Zn5La4Sr (P4/mmm, No. 123) by r2SCAN => average partial charge on strontium by Bader partitioning 1.24 e, average partial charge on lanthanum by Bader partitioning 1.12 e, average partial charge on zinc by Bader partitioning -1.14 e
Sc6MnGa5 (Immm) by r2SCAN => average partial charge on scandium by Bader partitioning 1.38 e, average partial charge on manganese by Bader partitioning -0.81 e, average partial charge on gallium by Bader partitioning -1.49 e
ZnRu5Ta4 (P4/mmm, No. 123) by r2SCAN => average partial charge on tantalum by Bader partitioning 1.28 e, average partial charge on ruthenium by Bader partitioning -1.07 e, average partial charge on zinc by Bader partitioning 0.24 e
Ga2Rh3Sc (P-3m1, No. 164) by r2SCAN => average partial charge on scandium by Bader partitioning 1.58 e, average partial charge on rhodium by Bader partitioning -0.83 e, average partial charge on gallium by Bader partitioning 0.46 e
Al3Sc (R-3m, No. 166) by r2SCAN => average partial charge on scandium by Bader partitioning 1.29 e, average partial charge on aluminum by Bader partitioning -0.43 e
AcKTeSe (R3m, No. 160) by r2SCAN+rVV10 => average partial charge on potassium by Bader partitioning 0.80 e, average partial charge on actinium by Bader partitioning 1.96 e, average partial charge on tellurium by Bader partitioning -1.35 e, average partial charge on selenium by Bader partitioning -1.41 e
ReIn6O12 (R-3, No. 148) by r2SCAN => average partial charge on indium by Bader partitioning 1.99 e, average partial charge on rhenium by Bader partitioning 2.90 e, average partial charge on oxygen by Bader partitioning -1.24 e
PtSi2 (Cmce, No. 64) by r2SCAN => average partial charge on platinum by Bader partitioning -1.64 e, average partial charge on silicon by Bader partitioning 0.82 e